First-principles data

## Mn5Fe5Ga2 in No. 8, (312) slab
r²SCAN results
specific surface energy: 1.77 J m⁻²